DFT results

At the PBEsol level, the (201) surface plane of Ta3Ge2 (P4/mbm) shows a surface energy of 1.92 J m-2. At the r2SCAN level, interstitial F in Sr2Pt7Ga12 (P-6) shows a binding energy (BE) of one additional F atom of 3.05 eV, a relaxation volume Ω_rel of an interstitial fluorine atom of 14.0 Å3 and a Δμ_tot of the cell upon incorporation of a single F atom of 0.00 Bohr magnetons. According to r2SCAN, a neutral O vacancy defect in Sr4MnTi3O12 (Im-3m) (O-rich) has a formation enthalpy of 3.48 eV. At the r2SCAN+U level, K2NiF4-type Ca2SiO4 (I4/mmm) shows a crystallographic density D_x of 3.86 g cm⁻³. Measurements on Ca2SiO4 (β, P21/c) find a density of 3.27 g/cm³ (298 K). According to r2SCAN, V3Mo13 (Amm2) has a crystallographic density D_x of 9.57 g cm⁻³, a decomposition energy ΔE_d (compound minus competing phases) of 4 meV atom⁻¹, an energy of cohesion of 5.52 eV atom⁻¹ and an electronic density of states at the Fermi level N(E_F) of 0.52 per eV per atom. At the HSE06 level, Nd3Se2I5 (Pnma) (remark: 4f levels left out) shows a theoretical minimum vertical gap between the valence and conduction bands of 2.81 eV and a theoretical E_gap with SO coupling of 2.59 eV. At the r2SCAN level, the (021) surface of YNiIn2 (Cmcm) (no spin) shows a surface energy of 1.16 J m-2. At the r2SCAN+rVV10 level, the (001) surface plane of YTaGe (P4/nmm) shows a vacuum work function of 2.44 eV.